First-principles data

Task: estimate the r²SCAN+U result for MnTeO2F4 (space group P-1).
Answer: net magnetic moment μ 0.0 μB per atom

Q: What does rev-vdW-DF2 give for Ge2AsNCl2 (space group Pc)?
A: The net magnetic moment μ is 0.0 μB per atom.

Task: estimate the DFT (r2SCAN) result for Lu3RhPt2Sn3 (space group P-62m).
Answer: mean atomic volume 20 Å^3/atom

Task: estimate the hybrid DFT (HSE06) result for TlAlO3 (space group Pnma).
Answer: theoretical VBM–CBM gap 2.2 eV